Calculated properties

We ran r2SCAN+U on PbNi(SeO<sub>3</sub>)<sub>2</sub> [Pnma] and found that its number of 6s electrons per lead atom in filled states is 1.9, its centroid of the occupied Pb 6s PDOS (E<sub>VBM</sub> = 0) is -5.43 eV, its number of 6p electrons per lead atom in filled states is 0.9, its centroid of the occupied Pb 6p PDOS (E<sub>VBM</sub> = 0) is -3.22 eV, its number of 3d electrons per nickel atom in filled states is 8.2 and its centroid of the occupied Ni 3d PDOS (E<sub>VBM</sub> = 0) is -2.39 eV.
When CuPuZrS4 [Imma] is calculated with r²SCAN, the formation energy from the elements is -1.56 eV atom⁻¹.
When Hf<sub>2</sub>Pd<sub>2</sub>InBi [I-42d] is calculated with r2SCAN + SOC, the valence-band spin-splitting energy is 36 meV, the valence-band spin-splitting constant is 0.14 eV Å, the spin-orbit-induced spin splitting in the conduction band is 12 meV and the SOC-induced spin-splitting parameter α (conduction band) is 0.29 eV Å.
When ScZrB24 [R-3m] is calculated with r²SCAN, the electronic density of states at the Fermi level N(E<sub>F</sub>) is 0.089 per eV per atom.
When Ni5Pt2Sb [Fmmm] is calculated with r²SCAN, the average Ni Bader charge is 0.14 e, the average Pt Bader charge is -0.55 e and the average Sb Bader charge is 0.42 e.
We ran r²SCAN on Ba2CaC6O6N6 [R-3] and found that its average Bader volume per Ba atom is 24.7 Å^3, its average Bader volume per Ca atom is 12.0 Å^3, its average Bader volume per C atom is 4.2 Å^3, its average Bader volume per O atom is 14.7 Å^3 and its average Bader volume per N atom is 14.1 Å^3.
We ran r²SCAN on SrCu<sub>4</sub>Ge<sub>2</sub> [Cmmm] and found that its real permittivity ε′ at 633 nm is -7.2 and its ε″(633 nm) is 13.
We ran r2SCAN+rVV10 on C<sub>16</sub>H<sub>10</sub>Fe<sub>4</sub>O<sub>12</sub>S<sub>4</sub> [P-1] and found that its net magnetization is 0.00 Bohr magnetons per atom.